Simulation summary

compound, space group, theory, result
La3Cu4Sn4, Immm, r2SCAN meta-GGA, mean Bader charge (La) 1.44 e; mean Bader charge (Cu) -0.32 e; mean Bader charge (Sn) -0.76 e
C13H7F6N5, C2/c, r²SCAN+rVV10, mean Bader charge (C) 0.59 e; mean Bader charge (H) 0.13 e; mean Bader charge (N) -0.90 e; mean Bader charge (F) -0.68 e
CH7N5O3, P-1, r²SCAN+rVV10, mean Bader charge (C) 1.84 e; mean Bader charge (H) 0.48 e; mean Bader charge (O) -0.59 e; mean Bader charge (N) -0.68 e
V-Cr compound V15Cr, Cmmm, r2SCAN meta-GGA, mean Bader charge (V) 0.05 e; mean Bader charge (Cr) -0.70 e
Ag1 Fr1 Ge1 O3, C2/m, r2SCAN meta-GGA, mean Bader charge (Fr) 0.89 e; mean Bader charge (Ag) 0.49 e; mean Bader charge (Ge) 2.35 e; mean Bader charge (O) -1.25 e
Sc6Co2Pd, Immm, r2SCAN meta-GGA, mean Bader charge (Sc) 1.15 e; mean Bader charge (Co) -2.11 e; mean Bader charge (Pd) -2.67 e
thallium cadmium iodide (Tl4CdI6), P4/mnc, r²SCAN+rVV10, mean Bader charge (Tl) 0.60 e; mean Bader charge (Cd) 0.87 e; mean Bader charge (I) -0.55 e
Cu-Au-Ga compound Cu6Au2Ga, C2/m, r2SCAN meta-GGA, mean Bader charge (Cu) 0.06 e; mean Bader charge (Au) -0.46 e; mean Bader charge (Ga) 0.55 e
C1 S2 Y3, C2/m, r2SCAN meta-GGA, mean Bader charge (Y) 1.82 e; mean Bader charge (C) -2.35 e; mean Bader charge (S) -1.55 e
CaLuCuSeS2, Cmcm, r2SCAN meta-GGA, mean Bader charge (Ca) 1.54 e; mean Bader charge (Lu) 1.95 e; mean Bader charge (Cu) 0.32 e; mean Bader charge (Se) -1.21 e; mean Bader charge (S) -1.30 e
Ce-Pt compound Ce3Pt4, R-3, r2SCAN meta-GGA, mean Bader charge (Ce) 1.57 e; mean Bader charge (Pt) -1.18 e
lutetium nickel hydride (LuNiH4), Cmcm, r2SCAN meta-GGA, mean Bader charge (Lu) 1.87 e; mean Bader charge (Ni) 0.04 e; mean Bader charge (H) -0.48 e
lanthanum molybdenum oxide (La2Mo2O9), P1, r2SCAN meta-GGA, mean Bader charge (La) 2.27 e; mean Bader charge (Mo) 2.75 e; mean Bader charge (O) -1.12 e
calcium plutonium titanium nitride (Ca2PuTiN4), P2/m, r2SCAN meta-GGA, mean Bader charge (Ca) 1.43 e; mean Bader charge (Pu) 1.96 e; mean Bader charge (Ti) 2.02 e; mean Bader charge (N) -1.71 e
AgGaAl, C2/m, r2SCAN meta-GGA, mean Bader charge (Ag) -0.50 e; mean Bader charge (Ga) -0.38 e; mean Bader charge (Al) 0.88 e
Sr-Zn compound Sr5Zn6, Cmmm, r2SCAN meta-GGA, mean Bader charge (Sr) 1.25 e; mean Bader charge (Zn) -1.05 e